First-principles data

According to ωB97M-V//ωB97X-D3(BJ), the gas-phase dissociative electron attachment e⁻ + C2F5CN → CF2CF2CN⁻ + F (parent molecule: pentafluoropropionitrile) (remark: not checked against measurements) has an E_th (thermochemical, 0 K) of 2.97 eV.
At the B2GP-PLYP-D3(BJ)//ωB97X-D3(BJ) level, the gas-phase ion-pair formation e⁻ + BMe2Br → BMeBr⁺ + CH3⁻ + e⁻ (remark: not checked against measurements) shows an E_th (thermochemical, 0 K) of 11.01 eV.
At the r²SCAN-D4//ωB97X-D3(BJ) level, the gas-phase dissociative ionization e⁻ + AlCl3(NCMe) → AlCl2(NCMe) + Cl⁺ + 2 e⁻ (NCMe: acetonitrile) (remark: not checked against measurements) shows an E_th (thermochemical, 0 K) of 18.22 eV.
At the CCSD(T)//ωB97X-D3(BJ) level, dissociative ionization of gaseous H2CN into CH2 + N⁺ + 2 e⁻ by electron impact (parent molecule: methaniminyl radical) (remark: not checked against measurements) shows an E_th (thermochemical, 0 K) of 20.79 eV.
According to r²SCAN-D4//ωB97X-D3(BJ), the gas-phase dissociative ionization e⁻ + SnH2(OMe) → SnH(OMe) + H⁺ + 2 e⁻ (remark: not checked against measurements) has an E_th (thermochemical, 0 K) of 15.20 eV.
At the PBE0-D3(BJ)//ωB97X-D3(BJ) level, gas-phase CO⁺ formation via e⁻ + Mo(C2H4)(CO)4 → Mo(C2H4)(CO)3 + CO⁺ + 2e⁻ (remark: not checked against measurements) shows an E_th (thermochemical, 0 K) of 15.68 eV.
At the PBE0-D3(BJ)//ωB97X-D3(BJ) level, the gas-phase dissociative ionization e⁻ + AsH(NMe2) → AsH⁺ + NMe2 + 2 e⁻ (remark: not checked against measurements) shows an E_th (thermochemical, 0 K) of 11.95 eV.
According to ωB97M-V//ωB97X-D3(BJ), the gas-phase dissociative electron attachment e⁻ + iPrOH → CH3CHOH⁻ + CH3 (parent molecule: isopropanol) (remark: not checked against measurements) has an E_th (thermochemical, 0 K) of 3.95 eV.
At the r²SCAN-D4//ωB97X-D3(BJ) level, the gas-phase dissociative electron attachment e⁻ + C2HCl3 → CCl2CCl + H⁻ (parent molecule: trichloroethylene) (remark: not checked against measurements) shows an E_th (thermochemical, 0 K) of 3.78 eV.
According to B2GP-PLYP-D3(BJ)//ωB97X-D3(BJ), the gas-phase dissociative ionization e⁻ + SiCpH2 → SiCpH + H⁺ + 2 e⁻ (remark: not checked against measurements) has an E_th (thermochemical, 0 K) of 15.72 eV.
According to PBE0-D3(BJ)//ωB97X-D3(BJ), the gas-phase dissociative ionization e⁻ + GaCl3(OH2) → GaCl2(OH2) + Cl⁺ + 2 e⁻ (remark: not checked against measurements) has an E_th (thermochemical, 0 K) of 17.22 eV.
At the CCSD(T)//ωB97X-D3(BJ) level, the gas-phase dissociative ionization e⁻ + Si2H5(NiPr2) → SiH3SiH2N(CH(CH3)2)CHCH3 + CH3⁺ + 2 e⁻ (parent molecule: (diisopropylamino)disilane) (remark: not checked against measurements) shows an E_th (thermochemical, 0 K) of 13.22 eV.